First-principles data

(101) surface of α-cristobalite SiO2 with 4.9 Q³ silanols per nm², reaction La-O-H* + GaMe3 → La-O-GaMe2* + CH4 (next cycle's ligand exchange; following O-H* + LaCp3 → O-La(C5H5)2* + CpH and then O-La(C5H5)2* + H2O → O-La(C5H5)(OH)* + CpH and then O-La(C5H5)(OH)* + H2O → O-La(OH)2* + CpH; the grafted La is bonded to two O and two OH of the surface), 1.63 nm² cell by r²SCAN+rVV10 (remark: the starting surface has a lower form) => equilibrium length of the product's newly created Ga-O bond 1.78 angstrom